First-principles data

Ni$_{4}$Be$_{3}$Si (space group R$\bar{3}$m) / r²SCAN / shear modulus: 62 GPa / Young's modulus: 169 GPa
ZrSi2-type hafnium digermanide / r²SCAN / shear modulus: 75 GPa / Young's modulus: 187 GPa
PaTaO5 (space group C2/c) / r²SCAN / shear modulus: 92 GPa / Young's modulus: 241 GPa
Cd$_{2}$Mn$_{3}$O$_{8}$ (space group C2/m) / r²SCAN / shear modulus: 57 GPa / Young's modulus: 153 GPa
CaRhBi$_{2}$ (space group P4/nmm) / PBEsol / shear modulus: 24 GPa / Young's modulus: 63 GPa
K$_{2}$GeAs$_{2}$ (space group Ibam) / r2SCAN+rVV10 / shear modulus: 11 GPa / Young's modulus: 28 GPa
Tm$_{5}$Ni$_{2}$Pd (space group I4/mcm) / r²SCAN / shear modulus: 11 GPa / Young's modulus: 30 GPa
HgCd$_{2}$Te$_{3}$ (space group Cmc2$_{1}$) / r2SCAN+rVV10 / shear modulus: 13 GPa / Young's modulus: 35 GPa
ZrSnGe (space group Cmcm) / r²SCAN / shear modulus: 59 GPa / Young's modulus: 149 GPa
sillenite Bi$_{12}$AlO$_{20}$ / r2SCAN+rVV10 / shear modulus: 33 GPa / Young's modulus: 85 GPa
LiSb$_{2}$Te$_{4}$ (space group R$\bar{3}$m) / r2SCAN+rVV10 / shear modulus: 17 GPa / Young's modulus: 42 GPa
HfTi$_{2}$C (space group Cmmm) / r²SCAN / shear modulus: 76 GPa / Young's modulus: 194 GPa
Nb$_{3}$VS$_{6}$ (space group P6$_{3}$22) / r²SCAN / shear modulus: 75 GPa / Young's modulus: 180 GPa
Rh2FeSn (space group I4/mmm) / r²SCAN / shear modulus: 84 GPa / Young's modulus: 222 GPa
copper tantalum selenide (Cu$_{3}$TaSe$_{4}$) (space group I$\bar{4}$2m) / r2SCAN+rVV10 / shear modulus: 17 GPa / Young's modulus: 48 GPa
Sr$_{4}$Pd$_{5}$PtP$_{6}$ (space group Immm) / r²SCAN / shear modulus: 49 GPa / Young's modulus: 127 GPa
SrMg$_{2}$Zn$_{3}$ (space group Cmmm) / r²SCAN / shear modulus: 33 GPa / Young's modulus: 80 GPa
LaCoNiAs$_{2}$ (space group P4/nmm) / r²SCAN / shear modulus: 64 GPa / Young's modulus: 166 GPa
Ta$_{4}$MoAs$_{4}$ (space group I4/m) / r²SCAN / shear modulus: 81 GPa / Young's modulus: 204 GPa
Ir2Ag (space group P-3m1) / r²SCAN / shear modulus: 104 GPa / Young's modulus: 273 GPa
YNiC (space group P42/mmc) / r²SCAN / shear modulus: 64 GPa / Young's modulus: 167 GPa
MgHf$_{2}$O$_{5}$ (space group Cmcm) / r²SCAN / shear modulus: 69 GPa / Young's modulus: 181 GPa
SrPt$_{5}$ (space group P6/mmm) / r2SCAN+rVV10 / shear modulus: 81 GPa / Young's modulus: 211 GPa
Mn$_{12}$Ge$_{5}$ (space group R32) / r²SCAN / shear modulus: 40 GPa / Young's modulus: 102 GPa
half-Heusler LiMgAs / r2SCAN+rVV10 / shear modulus: 41 GPa / Young's modulus: 98 GPa
DyLu$_{2}$Co$_{9}$ (space group R$\bar{3}$m) / PBEsol / shear modulus: 51 GPa / Young's modulus: 139 GPa
Fe$_{5}$Pd (space group P4/mmm) / r²SCAN / shear modulus: 45 GPa / Young's modulus: 124 GPa
CeV$_{2}$O$_{5}$ (space group Cmcm) / r²SCAN / shear modulus: 74 GPa / Young's modulus: 191 GPa
NbV$_{2}$C (space group C2/m) / r²SCAN / shear modulus: 88 GPa / Young's modulus: 231 GPa
La$_{4}$Ni$_{2}$InB$_{6}$ (space group R$\bar{3}$m) / PBEsol / shear modulus: 72 GPa / Young's modulus: 171 GPa
MnSb$_{2}$Se$_{4}$ (space group C2/m) / r2SCAN+rVV10 / shear modulus: 13 GPa / Young's modulus: 33 GPa
Co$_{2}$HfAl (space group Fm$\bar{3}$m) / r²SCAN / shear modulus: 109 GPa / Young's modulus: 267 GPa